DFT results

Calculations on MgTiNi2Sb2 [I-42d] with DFT-r2SCAN yield a rms displacement along one axis at 0 K (Mg) of 0.055 Å, a rms displacement along one axis at 0 K (Ti) of 0.041 Å, a rms displacement along one axis at 0 K (Ni) of 0.040 Å and a rms displacement along one axis at 0 K (Sb) of 0.033 Å.
Calculations on CaMnTeO6 [P312] (at 300 K) with r2SCAN+U yield a frequency below which heat is carried (50%) of 92 cm-1 and a frequency below which heat is carried (90%) of 187 cm-1.